We ran r²SCAN and r²SCAN+rVV10 on C6H6CuN5 [Pmmn] and found that its maximum polar LO phonon wavenumber is 3107 cm-1.